DFT results

| compound | case | functional | remark | in-plane infrared intensity I_x + I_y per cell [km/mol] |
|---|---|---|---|---|
| hydroxylated α-cristobalite SiO2(101) (single silanols, 4.9 OH/nm²) | band of the twist of SiH2 bonded to Cl and O (one mode per cell) at the reacting site after the step O-SiMe3* + SiH2Cl2 → O-SiH2Cl* + SiMe3Cl (earlier: SiMe3(NMe2) binds at O-H and loses NMe2 as HNMe2), 1.6 nm² cell | PBEsol | not checked against measurements; the product may have lower forms; rough, from few k-points | 250 |